r2SCAN+rVV10//rev-vdW-DF2 run on MoCl adsorbed on Mo(110) precovered with 7.1 N per nm², 1.12 nm² cell (remark: the same calculation in rev-vdW-DF2 missed its lab check on clean surfaces) finished: formation energy (against Mo(s), HCl(g) and H2(g)) = -0.96 eV, change in adsorption energy from the clean surface (positive if weaker) = -0.15 eV
HSE run on interstitial oxygen in low-density amorphous InGaZnO4 (5.24 g/cm³), at a site where it rests at charge 0 as a peroxide ion, with O bonded to Ga at 1.93 Å, Zn at 2.25 Å, In at 2.48 Å, and O bonded to Zn at 2.11 Å, In at 2.15 Å, Zn at 2.38 Å, Fermi level at the conduction band minimum, against ½O2 (remark: a learned potential made the glass; not checked against measurements, and a related check on crystals missed; a single hole may be bound too weakly; one site in one model; a lower form of another sort isn't counted) finished: formation energy (charge -1) = -0.09 eV
optB88-vdW//rev-vdW-DF2 run on CH3CO adsorbed on Ir(111) already carrying 7.8 CO adsorbates per square nanometre, slab cell with a surface area of 1.03 nm² (remark: the same calculation in rev-vdW-DF2 missed its lab check on clean surfaces; the layer rearranges into a higher form than its reference, and a lower one may exist) finished: formation energy (against CH4(g), H2O(g) and H2(g)) = 1.65 eV, change in adsorption energy from the clean surface (positive if weaker) = 0.42 eV
RPBE//rev-vdW-DF2 run on ZnCl adsorbed on Rh(111) (remark: the same calculation in rev-vdW-DF2 missed its lab check) finished: formation energy (against Zn(s), HCl(g) and H2(g)) = -1.52 eV
r²SCAN run on fluorine incorporated in place of oxygen in an amorphous oxide of In, Ga and Zn in the atomic ratio 1:1:2, O site with bonds to Ga (1.80, 1.88 Å) and Zn (1.96 Å) before defect formation, ε_F at the CBM, μ = ½E(F2) and ½E(O2) (remark: a learned potential made the glass; not checked against measurements; one site in one model; in a larger cell the conduction band may take its electrons) finished: formation energy (charge -1) = 0.95 eV
optB88-vdW//rev-vdW-DF2 run on Ta(CH3OH)(CH3O)(NH) on N-terminated ε-TaN(10-11) (remark: the same calculation in rev-vdW-DF2 missed its lab check) finished: formation energy (against Ta(s), CH4(g), H2O(g), NH3(g) and H2(g)) = -2.20 eV
rev-vdW-DF2 run on CHCHCHCHCH on Ni(111) (remark: this method missed its lab check) finished: formation energy (against CH4(g) and H2(g)) = 4.68 eV
RPBE//rev-vdW-DF2 run on Ru(cyclo[C(CH2)CHCHCHCH]) adsorbed on Ru(0001) (remark: the same calculation in rev-vdW-DF2 missed its lab check) finished: formation energy (against Ru(s), CH4(g) and H2(g)) = 7.79 eV
RPBE//rev-vdW-DF2 run on Rh(C2H5)(PF3)2 on the Al/Rh-terminated (110) surface of RhAl (remark: the same calculation in rev-vdW-DF2 missed its lab check) finished: formation energy (against Rh(s), CH4(g), HF(g), PH3(g) and H2(g)) = -1.19 eV
r2SCAN+rVV10//rev-vdW-DF2 run on Al(CH3)3Cl adsorbed on Cu(111) (remark: the same calculation in rev-vdW-DF2 missed its lab check) finished: formation energy (against Al(s), CH4(g), HCl(g) and H2(g)) = 0.00 eV
rev-vdW-DF2 run on Sc(cyclo[C(CH2)CHCHCHCH])(MeCp) adsorbed on Sc/Si-terminated ScSi(010) (axes c < a < b) (remark: this method missed its lab check) finished: formation energy (against Sc(s), CH4(g) and H2(g)) = 8.96 eV
HSE06 (relaxed in HSE06) run on H at an interstitial site in amorphous Ga-Zn oxide (Ga:Zn = 1:2 at. ratio), mean over sites, Fermi level at the conduction band minimum, against ½H2 (remark: a learned potential made the glass; not checked against measurements; some of its traps are shallow in r2SCAN, and may ionise in a larger cell) finished: formation energy (charge -1) = 0.35 eV